{"compound": "TiCuCs₃Se₄", "space_group": "P2/c", "system": "temperature: 200", "method": "Boltzmann equation in PET-OMAD, on a structure that the potential relaxed and DFT didn't", "average κL at 200 K (MLIP, BTE) [W m⁻¹ K⁻¹]": 0.30, "BTE-calculated κ_latt in the direction of easiest heat flow at 200 K (ML interatomic potential) [W m⁻¹ K⁻¹]": 0.46, "phonon thermal conductivity κph in the direction where it is lowest, from the Boltzmann equation with an ML potential at 200 K [W m⁻¹ K⁻¹]": 0.18, "lattice thermal conductivity anisotropy ratio κ_max/κ_min at 200 K (BTE, machine-learned potential)": 2.51, "directionally averaged lattice thermal conductivity κL of the isotopically pure crystal at 200 K from the phonon BTE with an ML potential [W m⁻¹ K⁻¹]": 0.30, "average phonon broadening relative to mode frequency at 200 K from the BTE with a machine-learning force field [%]": 5.2}